Calculations on the gas-phase dissociation SiEtCl3 → SiEtCl2 + Cl with PBE0-D3(BJ)//ωB97X-D3(BJ) (remark: not checked against measurements) yield a BDE at 0 K of 4.69 eV.
With ωB97M-V//ωB97X-D3(BJ), we obtain for the gas-phase dissociation Zr(NEtMe)2 → Zr(NEtMe) + NEtMe (remark: not checked against measurements; a ground state's spin is unsure; spin-contaminated) a BDE at 0 K of 3.78 eV.
With ωB97M-V//ωB97X-D3(BJ), we obtain for the gas-phase dissociation Y(MeCp) → Y + MeCp (remark: not checked against measurements; a ground state's spin is unsure; an atom's spin-orbit lowering may be too small) a BDE at 0 K of 3.98 eV.
Calculations on WO2I → WOI + O (gas phase) with PBE0-D3(BJ)//ωB97X-D3(BJ) (remark: not checked against measurements) yield a BDE at 0 K of 6.92 eV.
With PBE0-D3(BJ)//ωB97X-D3(BJ), we obtain for the gas-phase dissociation ZrCl3(NEt2) → ZrCl2(NEt2) + Cl (remark: not checked against measurements) a BDE at 0 K of 4.99 eV.
Calculations on the gas-phase dissociation BMe2(SiCl3) → BMe(SiCl3) + CH3 with ωB97M-V//ωB97X-D3(BJ) (remark: not checked against measurements) yield a BDE at 0 K of 4.42 eV.
With B2GP-PLYP-D3(BJ)//ωB97X-D3(BJ), we obtain for the TaF2 + NH2 dissociation channel of the isolated TaF2(NH2) molecule (remark: not checked against measurements; a ground state's spin is unsure) a BDE at 0 K of 4.57 eV.
With r2SCAN-D4//ωB97X-D3(BJ), we obtain for the gas-phase dissociation SiH2(OMe)2 → SiH(OMe)2 + H (remark: not checked against measurements) a BDE at 0 K of 3.81 eV.
With r2SCAN-D4//ωB97X-D3(BJ), we obtain for the gas-phase dissociation Rh(allyl)3 → Rh(allyl)2 + allyl (remark: not checked against measurements) a BDE at 0 K of 1.90 eV.
With B2GP-PLYP-D3(BJ)//ωB97X-D3(BJ), we obtain for C2HF → C2F + H (gas phase) (parent molecule: fluoroacetylene) (remark: not checked against measurements) a BDE at 0 K of 5.75 eV.
With PBE0-D3(BJ)//ωB97X-D3(BJ), we obtain for the gas-phase dissociation Mg(OH)(OMe) → Mg(OMe) + OH (remark: not checked against measurements) a BDE at 0 K of 4.38 eV.
With B2GP-PLYP-D3(BJ)//ωB97X-D3(BJ), we obtain for MoCl2Br → MoClBr + Cl (gas phase) (remark: not checked against measurements) a BDE at 0 K of 3.99 eV.
With B2GP-PLYP-D3(BJ)//ωB97X-D3(BJ), we obtain for the gas-phase dissociation NMe2Pr → (CH3)2NCH2CH2 + CH3 (parent molecule: N,N-dimethylpropylamine) (remark: not checked against measurements) a BDE at 0 K of 3.67 eV.
With B2GP-PLYP-D3(BJ)//ωB97X-D3(BJ), we obtain for the RuH(PF3)2 + PF3 dissociation channel of the isolated RuH(PF3)3 molecule (remark: not checked against measurements) a BDE at 0 K of 1.82 eV.
Calculations on the gas-phase dissociation Mo(NtBu)Br → MoBr + NtBu with PBE0-D3(BJ)//ωB97X-D3(BJ) (remark: not checked against measurements) yield a BDE at 0 K of 4.44 eV.
Calculations on the Mn(OAc) + OAc dissociation channel of the isolated Mn(OAc)2 molecule with PBE0-D3(BJ)//ωB97X-D3(BJ) (remark: not checked against measurements) yield a BDE at 0 K of 4.61 eV.